First-principles data

compound, case, functional, remark, result
O at the coincidence interface of Mo(110) with Si-terminated 3C-SiC(111), "one solute atom per 0.84 nm², matched at 6:5 surface cells, rotated by 19.5°, SiC strained by 2.3% and 0.2%", RPBE, "the same calculation in r2SCAN missed its lab check; an idealized interface, with no sites tried inside the SiC; includes a transfer of charge that parted faces wouldn't have", "Rice-Wang change in work of separation per solute atom, solute on the SiC fracture surface (negative if embrittling) -1.68 eV"
Si segregated at the Σ5 (210)[001] symmetric tilt grain boundary in bcc Mo, one solute atom per 0.89 nm², GGA-PBEsol, only its sign in r2SCAN was checked against measurements, "solute-induced change in the work of separation per solute atom in the Rice-Wang model, lowest-energy site on either fracture surface (negative = embrittling) -0.32 eV"